Computed values

At the r2SCAN+rVV10 level, ZnSb2F12 (P-1, triclinic) shows a percent change of axes for 1 percent of volume (a) of 0.39, a percent change of axes for 1 percent of volume (b) of 0.20 and a percent change of axes for 1 percent of volume (c) of 0.44.
According to r2SCAN+rVV10, CdAlAsSe (R3m) has a percent change of axes for 1 percent of volume (a) of 0.36 and a percent change of axes for 1 percent of volume (c) of 0.28.
According to r2SCAN+rVV10, Cd3ZnTe4 (I-42m, tetragonal) has a percent change of axes for 1 percent of volume (a) of 0.33 and a percent change of axes for 1 percent of volume (c) of 0.33.
At the r2SCAN+U level, LaCrO4 (I41/amd) shows a percent change of axes for 1 percent of volume (a) of 0.44 and a percent change of axes for 1 percent of volume (c) of 0.12.
According to DFT-r2SCAN, Zr5CuSb3 (P6_3/mcm, hexagonal) has a percent change of axes for 1 percent of volume (a) of 0.32 and a percent change of axes for 1 percent of volume (c) of 0.35.
At the DFT-r2SCAN level, NiCu2Zn (P4/mmm, tetragonal) shows a percent change of axes for 1 percent of volume (a) of 0.33 and a percent change of axes for 1 percent of volume (c) of 0.34.
At the DFT-r2SCAN level, Hf3Ge2 (P4/mbm, tetragonal) shows a percent change of axes for 1 percent of volume (a) of 0.30 and a percent change of axes for 1 percent of volume (c) of 0.40.
According to DFT-r2SCAN, Ba4ZrTi3O12 (R-3m, rhombohedral) has a percent change of axes for 1 percent of volume (a) of 0.36 and a percent change of axes for 1 percent of volume (c) of 0.28.
According to DFT-r2SCAN, CaPtGa2 (Cmcm) has a percent change of axes for 1 percent of volume (a) of -0.09, a percent change of axes for 1 percent of volume (b) of 0.52 and a percent change of axes for 1 percent of volume (c) of 0.58.
According to r2SCAN+U, BaVOF4 (Fdd2, orthorhombic) has a percent change of axes for 1 percent of volume (a) of 0.38, a percent change of axes for 1 percent of volume (b) of 0.34 and a percent change of axes for 1 percent of volume (c) of 0.28.
At the DFT-r2SCAN level, KZnB3O6 (P-1, triclinic) shows a percent change of axes for 1 percent of volume (a) of 0.70, a percent change of axes for 1 percent of volume (b) of -0.08 and a percent change of axes for 1 percent of volume (c) of 0.04.
According to r2SCAN+rVV10, In2S3 (Cmc21) has a percent change of axes for 1 percent of volume (a) of 0.10, a percent change of axes for 1 percent of volume (b) of 0.74 and a percent change of axes for 1 percent of volume (c) of 0.16.
At the DFT-r2SCAN level, Mn2AlSi (I4/mmm) shows a percent change of axes for 1 percent of volume (a) of 0.31 and a percent change of axes for 1 percent of volume (c) of 0.39.
According to DFT-r2SCAN, Sr5Nb4O15 (P-3c1, trigonal) has a percent change of axes for 1 percent of volume (a) of 0.25 and a percent change of axes for 1 percent of volume (c) of 0.49.
At the r2SCAN+rVV10 level, orthorhombic Bi2Se3 (Pnma, orthorhombic) shows a percent change of axes for 1 percent of volume (a) of 0.66, a percent change of axes for 1 percent of volume (b) of 0.12 and a percent change of axes for 1 percent of volume (c) of 0.22.
According to DFT-r2SCAN, In2AlP3 (I-4m2) has a percent change of axes for 1 percent of volume (a) of 0.33 and a percent change of axes for 1 percent of volume (c) of 0.34.
At the r2SCAN+rVV10 level, CdGaSbSe (R3m, rhombohedral) shows a percent change of axes for 1 percent of volume (a) of 0.35 and a percent change of axes for 1 percent of volume (c) of 0.30.
At the DFT-r2SCAN level, GdScSi (I4/mmm, tetragonal) shows a percent change of axes for 1 percent of volume (a) of 0.36 and a percent change of axes for 1 percent of volume (c) of 0.27.
According to DFT-r2SCAN, ErTc2 (P6_3/mmc, hexagonal) (remark: In frozen waves, with the same functional and other k-points, the mode nearest to the one at 44 cm⁻¹ lies at 57, so that frequency is doubtful) has a percent change of axes for 1 percent of volume (a) of 0.33 and a percent change of axes for 1 percent of volume (c) of 0.35.
According to r2SCAN+rVV10, SnGe3Te4 (Pmmm, orthorhombic) has a percent change of axes for 1 percent of volume (a) of 0.33, a percent change of axes for 1 percent of volume (b) of 0.34 and a percent change of axes for 1 percent of volume (c) of 0.33.
According to DFT-r2SCAN, BaAl2Sb2O7 (R32, rhombohedral) has a percent change of axes for 1 percent of volume (a) of 0.23 and a percent change of axes for 1 percent of volume (c) of 0.53.
At the r2SCAN+rVV10 level, InAlSb2 (P-4m2, tetragonal) shows a percent change of axes for 1 percent of volume (a) of 0.33 and a percent change of axes for 1 percent of volume (c) of 0.33.
According to DFT-r2SCAN, inverse spinel Zn2SnO4 (Imma) has a percent change of axes for 1 percent of volume (a) of 0.39, a percent change of axes for 1 percent of volume (b) of 0.24 and a percent change of axes for 1 percent of volume (c) of 0.37.
According to r2SCAN+rVV10, CdI2-type MgI2 (P-3m1, trigonal) has a percent change of axes for 1 percent of volume (a) of 0.18 and a percent change of axes for 1 percent of volume (c) of 0.63.
At the r2SCAN+rVV10 level, anti-K2NiF4-type Ba4As2O shows a percent change of axes for 1 percent of volume (a) of 0.32 and a percent change of axes for 1 percent of volume (c) of 0.36.
According to DFT-r2SCAN, Sc2Rh4ZnGa (P4/mmm, tetragonal) has a percent change of axes for 1 percent of volume (a) of 0.33 and a percent change of axes for 1 percent of volume (c) of 0.34.
According to DFT-r2SCAN, RuPSe (P2_1/c, monoclinic) has a percent change of axes for 1 percent of volume (a) of 0.35, a percent change of axes for 1 percent of volume (b) of 0.29 and a percent change of axes for 1 percent of volume (c) of 0.32.
At the DFT-r2SCAN level, TaW (Imma, orthorhombic) shows a percent change of axes for 1 percent of volume (a) of 0.33, a percent change of axes for 1 percent of volume (b) of 0.30 and a percent change of axes for 1 percent of volume (c) of 0.38.
According to DFT-r2SCAN, CdGa4P4S (R3m, rhombohedral) has a percent change of axes for 1 percent of volume (a) of 0.35 and a percent change of axes for 1 percent of volume (c) of 0.30.
At the r2SCAN+rVV10 level, Ga2CrS4 (P-1, triclinic) shows a percent change of axes for 1 percent of volume (a) of 0.18, a percent change of axes for 1 percent of volume (b) of 0.23 and a percent change of axes for 1 percent of volume (c) of 0.57.
According to DFT-r2SCAN, Ba7Ti2Ta4O21 (R-3m, rhombohedral) has a percent change of axes for 1 percent of volume (a) of 0.29 and a percent change of axes for 1 percent of volume (c) of 0.41.
At the DFT-r2SCAN level, Mg3MoN3 (Cmcm, orthorhombic) shows a percent change of axes for 1 percent of volume (a) of -0.25, a percent change of axes for 1 percent of volume (b) of 1.14 and a percent change of axes for 1 percent of volume (c) of 0.12.